formula  space group  system  method  result
ErFe₂Si₂  I4/mmm  biaxial ε∥ = +2%, (001) plane  PBEsol  spin polarisation of the electronic states near the Fermi level -71.96 %; max. atomic spin moment ms 2.638 μB; average of the two in-plane principal stresses (tension taken as positive) 4.347 GPa
YScIn₂N₄  R3̄m  -  PBEsol  static εr 44
AgNi₂InSb  P3m1  -  PBEsol  electrical resistivity at 300 K 12 μΩ-cm
SiSSe  Cmmm  under 8 GPa  PBEsol+D3  volume 19 A^3/atom